First-principles data

[PBEsol] Cu2 Ga1 O4 Sc1 in P-3m1: compression modulus = 154 GPa
[PBE] Hg1 Mg1 Se2 in P3m1: E_f = -0.80 eV per atom
[PW91] As3 Ga4 P1 in R3m, -4.5% [0001] uniaxial strain, lateral dimensions fixed: directionally averaged hole effective mass (harmonic mean) = 0.136 m₀
[PBEsol] T1-phase sodium niobium oxide, -3% equibiaxial strain in (001): strain energy = 19.85 meV atom⁻¹, mean in-plane stress σ_∥ (positive = tensile) = -9.096 GPa